Calculated properties

1. Ti(NH₃)Br on the N/Ti-terminated (100) surface of TiN: rev-vdW-DF2 shortest bond from adsorbate Ti to surface N 1.90 Å, shortest bond from adsorbate Ti to surface Ti 2.74 Å, shortest bond from adsorbate Br to surface Ti 2.86 Å, Ti-Br bond length within the adsorbate 2.48 Å, Ti-N bond length within the adsorbate 2.22 Å, N-H bond length within the adsorbate 1.03 Å